Simulation summary

compound	case	method	remark	d(Si–Cl) at the transition state for the bond being cleaved [Å]	magnitude of the TS imaginary frequency with the slab atoms held fixed [cm^-1]	net adsorbate charge at the transition state from Bader analysis [e]	ZPE correction to the forward barrier [eV]
reaction SiCl$_4$* → SiCl$_3$* + Cl* on Co/Si-terminated CoSi(100) precovered with 6.8 Cl per nm²	1.17 nm² cell	rev-vdW-DF2	the surface itself rearranges; the layer rearranges into a higher form than its reference, and a lower one may exist; DFT didn't follow the whole path	2.16	104	-0.15	-0.01
SiCl$_2$OCH$_3$* → SiClOCH$_3$* + Cl* on Si-terminated HfSi(210) (b < c < a)	-	rev-vdW-DF2	-	2.79	89	-0.90	-0.01
the reaction Si2Cl6* → SiCl2SiCl3* + Cl* on Si-terminated PtSi(011) (axes b < a < c) precovered with 5.1 F per nm²	1.58 nm² cell	rev-vdW-DF2	the layer rearranges into a higher form than its reference, and a lower one may exist	2.33	77	-0.14	-0.02
SiCl$_4$* dissociation to SiCl$_3$* and Cl* on N(CH$_3$)$_2$-precovered (3.7 nm⁻²), Si-terminated C54-TiSi$_2$(111)	1.36 nm² cell	rev-vdW-DF2	the barrier may be too high, as the path starts above the reactants' lowest state	2.44	112	-0.64	-0.05
SiCl$_2$F$_2$(a) → SiClF$_2$(a) + Cl(a) on CoSi$_2$(110)-Co/Si	-	rev-vdW-DF2	-	2.13	111	-0.24	-0.02
SiCl$_4$* → SiCl$_3$* + Cl* on Si-terminated TaSi$_2$(10-12) with 11.8 Si/nm² preadsorbed	1.53 nm² cell	rev-vdW-DF2	DFT didn't follow the whole path	2.25	41	-0.52	-0.03
elementary reaction SiH$_2$Cl$_2$* → SiH$_2$Cl* + Cl* on Si-terminated WSi$_2$(112) (tetragonal phase) at a preadsorbed Si coverage of 14.5 nm⁻²	1.24 nm² cell	rev-vdW-DF2	the surface itself rearranges; the layer rearranges into a lower form than its reference; the search may have missed a lower arrangement of the layer	2.21	79	-0.30	-0.02